With DFT-PBEsol, we obtain for Ag1 Cd2 F12 K1 La2 [P-6, No. 174] an enthalpy of mixing ΔH_mix from the P-6 end members KLaCdF6 and AgLaCdF6 of 0.758 meV per atom.